Simulation summary

With DFT-r2SCAN, we obtain for the magnesium platinum fluoride MgPtF6 [R-3] (temp. 600 K) a grain-interior phonon thermal conductivity parallel to a at 100 nm grain size of 3.5 W m⁻¹ K⁻¹, a lattice contribution to the thermal conductivity along b within one grain of size 100 nm of 3.5 W m⁻¹ K⁻¹ and a c-axis lattice thermal conductivity of a single 100 nm grain of 4.8 W m⁻¹ K⁻¹.
With r2SCAN+rVV10, we obtain for CaAgTaS4 [Cmcm] a specific heat capacity at constant volume cV (T = 298 K) of 0.347 J g⁻¹ K⁻¹.
Calculations on defect chalcopyrite cadmium thiogallate (temp. 300 K) with DFT-r2SCAN yield a grain-interior phonon thermal conductivity parallel to a at 100 nm grain size of 3.3 W m⁻¹ K⁻¹, a lattice contribution to the thermal conductivity along b within one grain of size 100 nm of 3.3 W m⁻¹ K⁻¹ and a c-axis lattice thermal conductivity of a single 100 nm grain of 3.4 W m⁻¹ K⁻¹.
With r2SCAN + spin-orbit coupling, we obtain for p-type conduction in sodium strontium niobium oxide NaSr3NbO6 [R-3c] a Seebeck coefficient S at T = 900 K and doping concentration 1e+18 cm⁻³ of 859 μV/K, a Seebeck coefficient S at T = 900 K and doping concentration 1e+19 cm⁻³ of 661 μV/K, a Seebeck coefficient S at T = 900 K and doping concentration 1e+20 cm⁻³ of 462 μV/K and a Seebeck coefficient S at T = 900 K and doping concentration 1e+21 cm⁻³ of 266 μV/K.
Calculations on C-type scandium oxide with DFT-r2SCAN yield an upper limit of the phonon spectrum of 719 cm-1, a highest zone-centre LO frequency of 719 cm-1, an arithmetic mean of the phonon frequencies of 378 cm-1, a Debye temperature from the mean phonon frequency of 726 K, a widest gap in the phonon density of states of 25 cm-1 and a zero-point energy (ZPE) of 70.4 meV atom⁻¹.
With HSE06 + spin-orbit coupling, we obtain for electrons as charge carriers in strontium hexahydroxozincate (Sr2Zn(OH)6) [P21/c] a peak τ-scaled power factor σS²/τ at 300 K of 2.7 ×10¹⁰ W/(m K² s), a peak τ-scaled power factor σS²/τ at 600 K of 7.4 ×10¹⁰ W/(m K² s) and a peak τ-scaled power factor σS²/τ at 900 K of 13 ×10¹⁰ W/(m K² s).
Calculations on electrons as charge carriers in sodium tin phosphide NaSnP [P63mc] with r2SCAN + spin-orbit coupling (remark: The undoped crystal's own electrons and holes change the coefficient by 10 μV/K or more up to 10¹⁸ per cm³ at 900 K, and the second set's often at heavier doping and lower temperature too. Those values hang on the gap, and on giving electrons and holes the same relaxation time. r2SCAN usually makes a gap too narrow. HSE06 gives these bands a gap of 1.04 eV) yield a Seebeck coefficient S at T = 600 K and doping concentration 1e+18 cm⁻³ of -587 μV/K, a Seebeck coefficient S at T = 600 K and doping concentration 1e+19 cm⁻³ of -392 μV/K, a Seebeck coefficient S at T = 600 K and doping concentration 1e+20 cm⁻³ of -206 μV/K and a Seebeck coefficient S at T = 600 K and doping concentration 1e+21 cm⁻³ of -65 μV/K.
Calculations on IrSi3As2 [P1] with DFT-r2SCAN (remark: signs depend on the cell's orientation) yield an electronic part of the linear electro-optic coefficient r33 of 2.82 pm/V, an electronic part of the linear electro-optic coefficient r31 of 1.33 pm/V, an electronic part of the linear electro-optic coefficient r53 of 1.36 pm/V, an electronic part of the linear electro-optic coefficient r21 of 0.20 pm/V, an electronic part of the linear electro-optic coefficient r11 of 0.19 pm/V and an electronic part of the linear electro-optic coefficient r23 of 0.13 pm/V.